Calculations on sphalerite-type AlN with In and La occupying 8.33% and 8.33% of the cation sublattice, respectively (stress-free, one quasi-random Al40In4La4N48 cell) with r2SCAN+rVV10 (remark: not checked against measurements) yield an a lattice parameter of 4.512 Å.

With r2SCAN+rVV10, we obtain for AlN with dual cation substitution by Mg (16.7%) and Si (16.7%) in the layered-hexagonal (h-BN-type) phase, layers held planar (clamped to the wurtzite phase's (0001) plane at +3% biaxial strain, one quasi-random Al32Mg8Si8N48 cell) (remark: not checked against measurements) an a lattice parameter of 3.210 Å and a unit-cell parameter c of 4.264 Å.

With r2SCAN, we obtain for zinc blende AlN with Be on 25% of the cation sites and Ge on 25% of the cation sites (stress-free, one quasi-random Al24Be12Ge12N48 cell) (remark: not checked against measurements) an a lattice parameter of 4.297 Å.

With LDA, we obtain for perovskite-phase BaZrO$_{3}$ with 1 gallium and 1 niobium co-substituted for zirconium in every 8 formula units (lowest arrangement found, stress-free, space group C2/m, pseudocubic axes a ≤ b ≤ c) (remark: not checked against measurements) a unit cell parameter a of 4.105 Å, a unit-cell dimension b of 4.105 Å, a c-axis length of 4.119 Å, a volume per formula unit of 69.41 Å3, an average bond angle at anions shared by neighboring octahedra of 172.6 ° and a max(abs(α − 90°), abs(β − 90°), abs(γ − 90°)) of 0.1 °.

With LDA, we obtain for rutile-structured TiO$_{2}$ with Pb-for-Ti and F-for-O substitutions (1 and 2, respectively, per 16-f.u. supercell) (lowest arrangement found, stress-free, space group C2, the ideal rutile cell's axes a ≤ b) (remark: not checked against measurements; the rutile cell can't hold a distortion that may lower it) a unit cell parameter a of 4.606 Å, a unit-cell dimension b of 4.606 Å, a c-axis length of 2.979 Å, a volume per formula unit of 31.59 Å3 and a max(abs(α − 90°), abs(β − 90°), abs(γ − 90°)) of 1.5 °.

Calculations on rock salt AlN with P on 2.08% of the anion sites (stress-free, Al48PN47 cell) with r2SCAN (remark: not checked against measurements) yield an a lattice parameter of 4.066 Å.

Calculations on AlN with dual cation substitution by Mg (8.33%) and Zr (8.33%) in the layered-hexagonal (h-BN-type) phase, layers held planar (clamped to the wurtzite phase's (0001) plane at -1% biaxial strain, one quasi-random Al40Mg4Zr4N48 cell) with r2SCAN (remark: not checked against measurements) yield an a lattice parameter of 3.146 Å and a unit-cell parameter c of 4.573 Å.

With r2SCAN+rVV10, we obtain for AlN with dual cation substitution by Mg (12.5%) and Ge (12.5%) in the layered-hexagonal (h-BN-type) phase, layers held planar (stress-free, one quasi-random Al36Mg6Ge6N48 cell) (remark: not checked against measurements) an a lattice parameter of 3.320 Å and a unit-cell parameter c of 4.203 Å.

Calculations on layered hexagonal (held flat) GaN with Mg on 37.5% of the cation sites and W on 12.5% of the cation sites (stress-free, one quasi-random Ga24Mg18W6N48 cell) with r2SCAN (remark: not checked against measurements; an electronic state is unsure) yield an a lattice parameter of 3.448 Å and a unit-cell parameter c of 4.529 Å.

Calculations on AlN with dual cation substitution by Zn (8.33%) and Ti (8.33%) in the layered-hexagonal (h-BN-type) phase, layers held planar (clamped to the wurtzite phase's (0001) plane at +1% biaxial strain, one quasi-random Al40Zn4Ti4N48 cell) with LDA (remark: not checked against measurements) yield an a lattice parameter of 3.151 Å and a unit-cell parameter c of 4.362 Å.

Calculations on zinc blende AlN with Ca on 16.7% of the cation sites and Sn on 16.7% of the cation sites (stress-free, one quasi-random Al32Ca8Sn8N48 cell) with r2SCAN (remark: not checked against measurements) yield an a lattice parameter of 4.603 Å.

Calculations on a periodic (001) heterostructure of alternating BaTiO$_{3}$ and BaZrO$_{3}$ perovskite layers (1 and 1 cation planes in turn, stress-free, space group Amm2, pseudocubic axes a ≤ b) with r2SCAN+rVV10 (remark: not checked against measurements) yield a unit cell parameter a of 4.151 Å, a unit-cell dimension b of 4.151 Å, a c-axis length of 4.047 Å, a volume per formula unit of 69.72 Å3, an average bond angle at anions shared by neighboring octahedra of 173.9 ° and a max(abs(α − 90°), abs(β − 90°), abs(γ − 90°)) of 0.3 °.

Calculations on NaCl-type AlN with 25% Mg and 8.33% W substitution on the cation sublattice (stress-free, one quasi-random Al32Mg12W4N48 cell) with r2SCAN (remark: not checked against measurements) yield an a lattice parameter of 4.144 Å.

Calculations on NaCl-type AlN with 16.7% Ca and 16.7% Ge substitution on the cation sublattice (stress-free, one quasi-random Al32Ca8Ge8N48 cell) with r2SCAN (remark: not checked against measurements) yield an a lattice parameter of 4.268 Å.

Calculations on zinc blende AlN with Be on 4.17% of the cation sites and Si on 4.17% of the cation sites (stress-free, one quasi-random Al44Be2Si2N48 cell) with PBEsol (remark: not checked against measurements) yield an a lattice parameter of 4.353 Å.

With r2SCAN+rVV10, we obtain for NaCl-type MgO with 1 Zn substituted for Mg per 16 formula units (stress-free, space group Im-3m, pseudocubic axes a ≤ b ≤ c) (remark: not checked against measurements) a unit cell parameter a of 4.192 Å, a unit-cell dimension b of 4.192 Å, a c-axis length of 4.192 Å and a volume per formula unit of 18.41 Å3.

With r2SCAN+rVV10, we obtain for perovskite-phase BaZrO$_{3}$ with 1 zinc and 2 niobium co-substituted for zirconium in every 8 formula units (lowest arrangement found, stress-free, space group P4/m, pseudocubic axes a ≤ b ≤ c) (remark: not checked against measurements; its symmetry isn't settled) a unit cell parameter a of 4.138 Å, a unit-cell dimension b of 4.167 Å, a c-axis length of 4.167 Å, a volume per formula unit of 71.84 Å3 and an average bond angle at anions shared by neighboring octahedra of 179.6 °.

Calculations on layered hexagonal phase of Al$_{0.67}$Sc$_{0.33}$N with an yttrium cation fraction of 16.7%, constrained to stay flat (clamped to the wurtzite phase's (0001) plane at +2% biaxial strain, one quasi-random Al24Sc16Y8N48 cell) with r2SCAN (remark: not checked against measurements) yield an a lattice parameter of 3.472 Å and a unit-cell parameter c of 4.573 Å.

With HSE06, we obtain for polar orthorhombic Hf$_{0.5}$Zr$_{0.5}$O$_{2}$ (space group Pca2_1) with 6.25% of the cations replaced by Ba and 6.25% by W (stress-free, one quasi-random Hf14Zr14Ba2W2O64 cell) (remark: not checked against measurements) an a lattice parameter of 5.343 Å, a cell length b of 5.105 Å and a unit-cell parameter c of 5.132 Å.

With r2SCAN, we obtain for layered hexagonal (held flat) GaN with Cr on 8.33% of the cation sites (stress-free, one quasi-random Ga44Cr4N48 cell) (remark: not checked against measurements) an a lattice parameter of 3.324 Å and a unit-cell parameter c of 4.662 Å.

With r2SCAN+rVV10, we obtain for layered hexagonal (held flat) Al0.75Sc0.25N with Hf on 6.25% of the cation sites and compensating vacancies on 2.08% of the cation sites (clamped to the wurtzite phase's (0001) plane at +1% biaxial strain, one quasi-random Al32Sc12Hf3N48 cell) (remark: not checked against measurements) an a lattice parameter of 3.306 Å and a unit-cell parameter c of 4.447 Å.

Calculations on AlN with dual cation substitution by Be (4.17%) and Sn (4.17%) in the layered-hexagonal (h-BN-type) phase, layers held planar (stress-free, one quasi-random Al44Be2Sn2N48 cell) with PBEsol (remark: not checked against measurements) yield an a lattice parameter of 3.299 Å and a unit-cell parameter c of 4.203 Å.

Calculations on NaCl-type AlN with 16.7% Ga and 16.7% Y substitution on the cation sublattice (stress-free, one quasi-random Al32Ga8Y8N48 cell) with r2SCAN+rVV10 (remark: not checked against measurements) yield an a lattice parameter of 4.251 Å.

Calculations on rock salt Zn0.67Mg0.33O with S on 8.33% of the anion sites (stress-free, one quasi-random Zn32Mg16O44S4 cell) with PBEsol (remark: not checked against measurements) yield an a lattice parameter of 4.331 Å.